When trirutile WV₂O₆ is calculated with SOGGA (remark: doubtful: it includes the strain energy of another functional's geometry), the heat of formation is -2.25 eV/atom.
When a neutral Se vacancy (next to 3 Pb and 3 Sn) in Pb2SnSe2Te (P3m1) (24-atom cell) is calculated with HSE, the average nearest-neighbor outward relaxation at the defect site is -0.135 Å and the maximum host-atom displacement is 0.415 Å.
When monoclinic Mg₂Zr₄In₉Pb (Cm, #8) (close pair) is calculated with r2SCAN+SOC, the mean density of states in a window of roughly ±0.4 eV centred on EF is 0.455 states/eV per atom.
When the (110) surface of Ca4Mg5Sc (P4/mmm) (5.4 Å film) is calculated with GGA-PBEsol, the mean density of states in a window of roughly ±0.2 eV centred on EF is 1.108 states/eV per atom.
We ran r²SCAN on orthorhombic MgZn₂Te₃ (C222₁, #20) and found that its V/N is 30.3 Å^3/atom.
We ran r²SCAN on the (100) surface of Cr4Fe (C2/m) (11.5 Å film) (remark: doubtful) and found that its vacuum work function is 4.17 eV.
We ran r2SCAN+SOC on the (010) monoclinic HfNb₃C₂N₂ surface (Cm, #8) (6.1 Å film) (remark: doubtful: the cells may differ in a second way, such as a distortion that only some of them made, so their differences needn't come from the stated change) and found that its mean density of states in a window of roughly ±0.2 eV centred on EF is 0.387 states/eV per atom.
We ran SevenNet-0 (machine-learned potential) on rhombohedral Sc₂AsPO₆ (R3m, #160) and found that its single-crystal elastic constant C44 is 17.55 GPa, its ω_max(Γ) of the simulation cell is 698.8 cm⁻¹, its enthalpy of mixing ΔH_mix from the R3m end members ScAsO₃ and ScPO₃ is 20.26 meV/atom, its Poisson's ratio (Hill) is 0.340, its longitudinal wave speed cL in a polycrystal is 5.494 km s⁻¹ and its polycrystalline shear wave velocity is 2.706 km s⁻¹.
When neutral carbon in an interstitial position (Cᵢ) in trigonal Zr₁₀Si₇ (P3̄1m, #162) (34-atom cell) is calculated with r²SCAN, the mean density of states in a window of roughly ±0.4 eV centred on EF is 0.568 states/eV per atom.
When thallium at the indium position (TlIn) in monoclinic Rb₂NaInI₄ (P2/m, #10) (1 in 4) is calculated with DFT-LDA (remark: doubtful: it includes the strain energy of another functional's geometry), the substitution energy is -0.38 eV.
When the (100) orthorhombic Ti₅As₂S surface (Pbam, #55) (10.2 Å film) is calculated with r²SCAN, the mean density of states in a window of roughly ±0.2 eV centred on EF is 0.875 states/eV per atom.
We ran DFT-LDA on Au6Ag2Ge (Cmmm) and found that its mean density of states in a window of roughly ±0.2 eV centred on EF is 0.326 states/eV per atom.
When zinc at the titanium position (ZnTi) in LT-TiPtGe (1 in 8) is calculated with DFT-LDA (remark: doubtful: it includes the strain energy of another functional's geometry), the substitution energy is 2.48 eV.
When the (100) tetragonal Y₄InSe₃ surface (I4/mmm, #139) (8.7 Å film) is calculated with r²SCAN, the avg. NN distance rNN is 2.872 Å, the slab thickness d between the centres of the outermost atoms is 6.349 Å and the shortest interatomic distance d_min is 2.766 Å.
When a neutral missing selenium atom (VSe) (site 4 of 4) in triclinic ordered In₀.₆₂₅Ga₀.₃₇₅Se₀.₅S₀.₅ (P1, #1) (32-atom cell, from the pure elements) is calculated with rVV10, the E_form is 1.82 eV.
We ran r²SCAN on orthorhombic Li₂Tl (Cmcm, #63) and found that its mean density of states in a window of roughly ±0.4 eV centred on EF is 0.279 states/eV per atom.
We ran r²SCAN on a neutral missing tin atom (VSn) (site 3 of 3) in monoclinic Sn₃Si₄ (C2/m, #12) (42-atom cell) and found that its average nearest-neighbor outward relaxation at the defect site is -0.263 Å and its maximum host-atom displacement is 0.345 Å.
We ran GGA-PBEsol on hexagonal Ca₂CuAl₃ (P6₃/mmc, #194) and found that its mean density of states in a window of roughly ±0.4 eV centred on EF is 0.437 states/eV per atom, its Voigt–Reuss–Hill shear modulus is 45.04 GPa, its Hill-averaged Young's modulus is 109.2 GPa, its single-crystal elastic constant C11 is 123.9 GPa, its single-crystal elastic constant C12 is 34.34 GPa and its single-crystal elastic constant C13 is 29.89 GPa.
We ran HISS on the (001) surface of NbCo (Pnma) (7.5 Å film) and found that its mean density of states in a window of roughly ±0.2 eV centred on EF is 0.628 states/eV per atom.
We ran HSE03 on tetragonal V₈Cr (I4/mmm, #139) and found that its mean density of states in a window of roughly ±0.2 eV centred on EF is 1.310 states/eV per atom.
We ran r²SCAN on Cu substituting for Mn (site 1 of 4) in Mn (I-43m) (1 in 29) (remark: doubtful) and found that its mean density of states in a window of roughly ±0.4 eV centred on EF is 0.829 states/eV per atom, its spin polarisation of the electronic states near the Fermi level is -3.91 %, its net spin magnetisation per cell is 23 Bohr magnetons and its largest single-site spin moment (m_max) is 3.964 Bohr magnetons.
When SnGeSTe (Pm) is calculated with SCAN+rVV10, the conduction-band effective mass is 0.29 m0.
We ran GGA-PBEsol on Mg2CdSe2Te (Cmc21) and found that its conduction-band effective mass is 0.15 m0.
When the (010) monoclinic ordered Cd₀.₇₅Hg₀.₂₅S₀.₇₅Se₀.₂₅ surface (Cm, #8) (6.3 Å film) is calculated with vdW-DF2, the CBM depth below vacuum is 4.74 eV.
We ran r²SCAN on a neutral native molybdenum interstitial (Moᵢ) in orthorhombic Sr₄MoAlO₈ (Cmmm, #65) (28-atom cell) (remark: doubtful: differences from other cells or methods may come from unequal k-meshes, smearings or other settings) and found that its largest single-site spin moment (m_max) is 2.168 Bohr magnetons.
When PdAg5Sn2 (P3m1) is calculated with DFT-LDA (remark: doubtful: it includes the strain energy of another functional's geometry), the heat of formation is 0.05 eV/atom.
When Ti2FePtN (Cmmm) is calculated with HSE, the calculated energy band gap is 0.00 eV.
We ran MVS on In10AlGaP12 (Cm) and found that its conduction-band effective mass is 0.17 m0.
When nickel at the arsenic position (NiAs) in triclinic AsNbO₄ (P1̄, #2) (1 in 6) is calculated with HSE (remark: doubtful: this method may have relaxed the cell to another structure than the given one), the calculated maximum gap around the Fermi energy is 1.652 eV and the calculated energy gap between occupied and unoccupied states is 1.239 eV.
When Ti substituting for V in VPt3 (Pm-3m) (1 in 8) is calculated with PET-OMat-S (machine-learned potential), the substitution energy is -1.56 eV.
We ran PET-OMAD-S (machine-learned potential) on Y4CSeS (Imma) and found that its Voigt–Reuss–Hill shear modulus is 40.53 GPa, its Hill-averaged Young's modulus is 101.8 GPa, its ω_max(Γ) of the simulation cell is 434.1 cm⁻¹, its enthalpy of mixing ΔH_mix from the Cmmm end members Y₄CS₂ and Y₄CSe₂ is 13.12 meV/atom, its Poisson's ratio (Hill) is 0.256 and its longitudinal wave speed cL in a polycrystal is 5.024 km s⁻¹.
When Li substituting for In in InBi (P4/nmm) (1 in 16) is calculated with HSE, the mean density of states in a window of roughly ±0.4 eV centred on EF is 0.309 states/eV per atom.